Calculated properties

| Formula | Case | Method | Remark | Result |
|---|---|---|---|---|
| clean W(110) | reaction Ta(NtBu)(NMe2)3 → Ta(NtBu)(NMe2)2* + NMe2* (Ta(NtBu)(NMe2)3 = (tert-butylimido)tris(dimethylamido)tantalum) at a full inhibitor layer of aniline (bound by aniline → C6H6N* + ½ H2; 2.7 per nm²), A = 1.48 nm² per cell | r2SCAN+rVV10 | the inhibitors move aside, over an unknown barrier | reacting Ta-N distance at the transition state 3.21 Å; reacting N-W distance at the transition state 2.33 Å |
| bare Mo(110) | reaction [C5H14NSi]* + Ta(NtBu)(NMe2)3 → NMe2* + [C5H14NSi]Ta(NtBu)(NMe2)2* (Ta(NtBu)(NMe2)3 = (tert-butylimido)tris(dimethylamido)tantalum) at a full inhibitor layer of (dimethylamino)trimethylsilane (bound by SiMe3(NMe2) → SiC5H14N* + ½ H2; 2.0 per nm²), 1.54 nm² cell | r2SCAN+rVV10 | an unconfirmed saddle | reacting Ta-N distance at the transition state (shorter of two) 2.21 Å; reacting Ta-N distance at the transition state (longer of two) 3.53 Å; reacting N-Mo distance at the transition state 5.08 Å |